Simulation summary

the aqueous cleavage of the Ge-O bond of Ge(OH)3-OSiH3 (a cluster model of SiGe's oxide) by HF, 4 further explicit waters, etchant at 1 mol/L, associative path by LC-ωPBE-D3(BJ)/SMD//B3LYP-D4 (remark: this method missed its lab check) -> ΔG(separated reactants → reactant complex) at 25 °C 26.4 kJ mol⁻¹, activation free energy from the separated reactants to the first transition state (Ge–F bond formation) at 25 °C 44.4 kJ mol⁻¹, ΔG of the first intermediate (adduct) vs. separated reactants at 25 °C 28.6 kJ mol⁻¹, G_rel of the 2nd TS (H transfer, 25 °C, reference: reactants at infinite separation) 28.8 kJ mol⁻¹, relative Gibbs energy of the adduct INT2 (25 °C, separated reactants as zero) 30.2 kJ mol⁻¹, ΔG(TS3, Ge–O cleavage) vs. separated reactants at 25 °C 37.3 kJ mol⁻¹